First-principles data

r²SCAN gives an O atom (bonded to 2 Ga and 1 Zn; 1.57 Å from the defect) at interstitial H (charge -1; as a hydroxyl; nearest metals Ga at 2.3 Å, Ga at 2.6 Å, In at 2.9 Å, Ga at 2.9 Å and Zn at 3.0 Å) in a-InGaZnO4 (cooling rate 270 K/ps) (remark: not checked against measurements; a learned potential made the glass; metals trap two of the electrons, and in HSE06 such forms are almost never as stable as charge +1; includes a lasting rearrangement of the glass; without the cell's charged background, about 0.2 eV higher per unit of positive charge; with the core hole its sign may differ) an initial-state O 1s binding-energy shift (relative to its element's mean in the defect-free film) of -0.10 eV and an initial-state O 1s binding-energy shift (relative to the same atom without the defect) of -0.66 eV.